DFT results

When hcp palladium (10-10) (14.4 Å film) is calculated with GGA-PBE, the density of states within about 0.2 eV of the Fermi level is 2.126 states/eV per atom.

When MgZn (100) (Pmmn) (4.7 Å film) is calculated with GGA-PBE (remark: doubtful), the density of states within about 0.2 eV of the Fermi level is 0.427 states/eV per atom.

We ran GGA-PBEsol on the (100) surface of CoAg2Cu (Ama2) (4.3 Å film) and found that its density of states within about 0.2 eV of the Fermi level is 0.999 states/eV per atom, its spin polarisation near the Fermi level is -74.83 % and its largest spin moment on one atom is 1.690 μB.

When AuAlGa (F-43m) is calculated with r²SCAN+D3(BJ), the density of states within about 0.2 eV of the Fermi level is 0.276 states/eV per atom and the mean Fermi velocity is 12.13 10⁵ m/s.

When a thin film exposing the (100) face of MgPb (about 11 Å thick (on the ordered crystal's own axes)) is calculated with DFT-LDA, the density of states within about 0.2 eV of the Fermi level is 0.478 states/eV per atom.

When NiMoP2 (P6_3/mmc) is calculated with GGA-PBEsol, the density of states within about 0.2 eV of the Fermi level is 0.280 states/eV per atom.

When Ta2NbN3 (10-10) (P-62m) (13.3 Å film) is calculated with GGA-PBE, the density of states within about 0.2 eV of the Fermi level is 0.383 states/eV per atom.

We ran GGA-PBE on the (100) surface of CrB-type YGe (Cmcm) (8.6 Å film) and found that its density of states within about 0.2 eV of the Fermi level is 0.902 states/eV per atom.

We ran GGA-PBEsol on TiMo3N2 (Imm2) and found that its density of states within about 0.2 eV of the Fermi level is 0.395 states/eV per atom.

When the (001) surface of rock-salt TaC (Fm-3m) (6.7 Å film) is calculated with DFT-LDA, the density of states within about 0.2 eV of the Fermi level is 0.342 states/eV per atom.

When HfMnGe (10-10) (P-62m) (5.7 Å film) is calculated with r2SCAN meta-GGA, the density of states within about 0.2 eV of the Fermi level is 0.713 states/eV per atom, the spin polarisation near the Fermi level is 18.76 % and the largest spin moment on one atom is 3.404 μB.

When NiCuSi (110) (F-43m) (7.6 Å film) is calculated with GGA-PBEsol, the density of states within about 0.2 eV of the Fermi level is 0.438 states/eV per atom.

When HfTiS2Se2 (Cm) is calculated with GGA-PBE (remark: doubtful), the density of states within about 0.2 eV of the Fermi level is 0.101 states/eV per atom.

When the (100) surface of ZrGa3 (I4/mmm) (7.8 Å film) is calculated with r2SCAN meta-GGA, the density of states within about 0.2 eV of the Fermi level is 0.602 states/eV per atom.

We ran GGA-PBEsol on Co2ZrSi2 (100) (I4/mmm) (7.4 Å film) and found that its density of states within about 0.2 eV of the Fermi level is 1.016 states/eV per atom.

When α-moly disilicide (001) (I4/mmm) (15.6 Å film) is calculated with GGA-PBE, the density of states within about 0.2 eV of the Fermi level is 0.245 states/eV per atom.

When orthorhombic copper germanium selenide (010) (5.9 Å film) is calculated with GGA-PBEsol, the density of states within about 0.2 eV of the Fermi level is 0.258 states/eV per atom.

When a sheet of Bi3Se4 (R-3m) (2 layers) is calculated with r²SCAN+D4, the density of states within about 0.2 eV of the Fermi level is 0.351 states/eV per atom.

We ran vdW-DF-C09 on a nanosheet of ZnSiCS (R3m) (3 layers) and found that its density of states within about 0.2 eV of the Fermi level is 0.216 states/eV per atom.

We ran GGA-PBE on the (110) surface of VWSi4 (C2/m) (11.9 Å film) and found that its density of states within about 0.2 eV of the Fermi level is 0.520 states/eV per atom.

When Ti2TaAl3 (110) (Pmmm) (9.2 Å film) is calculated with GGA-PBEsol, the density of states within about 0.2 eV of the Fermi level is 0.945 states/eV per atom.

We ran PBE+D3(BJ) on TiSn2SSe5 (Cm) and found that its density of states within about 0.2 eV of the Fermi level is 0.284 states/eV per atom.

We ran GGA-PBEsol on CoNiCu (100) (C2/m) (6.1 Å film) and found that its density of states within about 0.2 eV of the Fermi level is 1.486 states/eV per atom, its spin polarisation near the Fermi level is -77.53 % and its largest spin moment on one atom is 1.832 μB.

When Co2Pd (I4/mmm) is calculated with GGA-PBEsol, the density of states within about 0.2 eV of the Fermi level is 0.858 states/eV per atom, the mean Fermi velocity is 3.773 10⁵ m/s, the spin polarisation near the Fermi level is -61.32 % and the largest spin moment on one atom is 1.724 μB.